Task: estimate the r2SCAN meta-GGA result for CoNiSi₄ (space group R3̄m).
Answer: N(E) within ~0.2 eV of EF 0.166 states/eV per atom

Task: estimate the PET-MAD-S 1.6 (machine-learned potential) result for TaSi (space group Cmmm).
Answer: atomic volume 15.7 Å³/atom

Task: estimate the PET-OMat-S (machine-learned potential) result for LaVO₂S (space group P4/mmm) (remark: not the ground state).
Answer: atomic volume 15.5 Å³/atom

Q: What does GGA-PBEsol give for InAl₇N₈ (space group P4/mmm)?
A: The a is 2.941 Å, the c is 16.57 Å, the mass density is 4.817 g/cm³ and the average nearest-neighbor distance is 1.997 Å.